First-principles data

Formula & Symmetry & Method & Result \\
\hline
C₁₂H₁₁ClN₂O & P2₁ & r2SCAN+rVV10 & ΔE_hull 252 meV per atom; energy of cohesion 4.99 eV per atom; D_calc 1.49 g/cm³ \\
SrPd₃As₂ & C2/m & r2SCAN & interband contribution to ε_2 at 3 eV 8.2; interband contribution to ε_2 at 5 eV 6.0 \\
SrZn₄Ga₃ & P4/mmm & r2SCAN & plasma frequency 5.74 eV; v_F,rms 8.69 ×10⁵ m/s; product of electrical resistivity ρ and carrier mean free path λ 13.6 ×10⁻¹⁶ Ω m²; min. plasma freq. 4.75 eV; maximum plasma frequency 6.18 eV; ρλ product along the best axis 11.9 ×10⁻¹⁶ Ω m² \\
TaNb₃(PO₄)₆ & R3 & r2SCAN & cohesive energy E_c including the spin-orbit interaction 6.00 eV per atom \\